1. near-interface oxygen vacancy in a-HfO₂/a-Al₂O₃, 1.7 Å into the amorphous HfO2 from interface 2, at a site bonded to 1 Al + 2 Hf: r2SCAN (remark: one site in one model; includes a wider rearrangement of the stack; the carrier is trapped on other atoms nearby; not converged with the cell's size; a lower structure may be missing; the same calculation in HSE06 missed its lab check) thermodynamic transition level ε(+2/+1) relative to the valence band maximum of amorphous HfO₂ 3.35 eV
2. Ti_Hf defect near the interface between amorphous HfO₂ and the amorphous SiO₂ beneath it, 0.4 Å into the amorphous HfO2 from interface 2, at a site bonded to 7 O: TASK (remark: one site in one model; not converged with the cell's size; the same calculation in HSE06 missed its lab check) thermodynamic transition level ε(0/-1) relative to the valence band maximum of amorphous HfO₂ 3.09 eV